Computed values

Formula & System & Theory & Remark & Electron effective mass [electron masses] \\
\hline
vacancy-ordered double perovskite rubidium hexachloroplatinate & (001)-plane biaxial strain: +1% & HSE & doubtful: the result may have an error that comes from the set-up or the analysis & 0.72 \\